At the PET-MAD-S 1.6 (machine-learned potential) level, the point defect V_Se[0] in BeCdSe2 (space group P-4m2, No. 115) (32-atom cell, from the pure elements) shows an E_f of 2.74 eV. According to HSE, Cs4RhO4 (space group I4/m, No. 87) (remark: not the ground state) has a theoretical largest eigenvalue gap in the neighborhood of the Fermi level of 2.367 eV, a theoretical gap between the highest occupied and lowest unoccupied levels of 2.367 eV and a maximum spin magnetic moment on a single atom of 1.550 μB. According to GGA-PBEsol, Cs2AgAuBr3Cl3 (space group Fmm2) has a hole effective mass m_h* harmonically averaged over directions of 0.246 mₑ and a formation energy referenced to the I4/mmm phases of Cs2AgAuCl6 and Cs2AgAuBr6 of 3.282 meV per atom. According to r²SCAN, α-MoB2 (space group P6/mmm) has an a-axis length of 3.017 Å and a cell length c of 3.324 Å. Measurements on it find a = 3.05 Å (AlB2 (C32) type, boron-deficient, near 70 at.% B, X-ray diffraction). At the GGA-PBEsol level, the point defect Pd_Co (site 2 of 2) in Co2NiCuAl4 (space group Pmm2, No. 25) (1 in 8) shows a DOS near E_F (about ±0.4 eV) of 0.422 states/eV per atom. At the r2SCAN+SOC level, Bi2Te3-type In2Te3 (space group R-3m, No. 166) shows a DOS near E_F (about ±0.4 eV) of 0.285 states/eV per atom. At the optB88-vdW level, the (11-20) facet of ordered Ba0.5Sr0.5ZnSn (space group P-3m1, No. 164) (4.6 Å film) shows an ionisation energy of 3.32 eV. At the HSE level, the point defect Zn_Mo in scheelite-type SrMoO4 (space group I41/a, No. 88) (1 in 8) (remark: doubtful) shows a theoretical largest eigenvalue gap in the neighborhood of the Fermi level of 3.089 eV. At the SevenNet-l3i5 (machine-learned potential) level, HfFeRhAl (space group F-43m, No. 216) shows a ΔH_f of -0.74 eV/atom. At the optPBE-vdW level, Nb8MnReMo2 (space group C2/m, No. 12) (remark: doubtful: it includes the strain energy of another functional's geometry) shows a formation energy referenced to the Cmmm phases of Nb4ReMo and Nb4MnMo of 2.416 meV per atom. According to GGA-PBEsol, Cu2RuPtZn (space group C2, No. 5) has a DOS near E_F (about ±0.4 eV) of 0.866 states/eV per atom, a G_VRH of 61.36 GPa, a VRH Young's modulus of 167.5 GPa, a highest zone-center phonon frequency of the computed cell of 241.2 cm^-1, a formation energy referenced to the C2/c phases of Cu3PtZn and Ru3PtZn of 136.0 meV per atom and a Poisson's ratio (Hill) of 0.365. At the r²SCAN level, Pt2PdNi6 (space group P42/mnm, No. 136) shows an elastic stiffness c13 of 167.7 GPa, an elastic stiffness c33 of 287.4 GPa, an elastic stiffness c44 of 107.9 GPa, a maximum spin magnetic moment on a single atom of 0.893 μB, a Poisson's ratio (Hill) of 0.318 and a v_L (polycrystal) of 5.039 km s⁻¹. According to HSE, the (001) facet of Pd8AuSn2 (space group Immm, No. 71) (12.0 Å film) has a DOS near E_F (about ±0.2 eV) of 0.284 states/eV per atom. At the HSE12 level, a neutral Al-on-Mo antisite in Sr2MoAlO6 (space group Fm-3m) (40-atom cell) shows a total magnetization of the cell of 0.502 μB and a maximum spin magnetic moment on a single atom of 0.122 μB. According to HSE06+D3(BJ), TaSn2Se6 (space group C2/m, No. 12) (remark: doubtful: it includes the strain energy of another functional's geometry) has a ΔH_f of -0.53 eV/atom. At the HSE level, the (100) facet of Ni4InSn6 (space group I-42m, No. 121) (10.1 Å film) shows a DOS near E_F (about ±0.2 eV) of 0.453 states/eV per atom.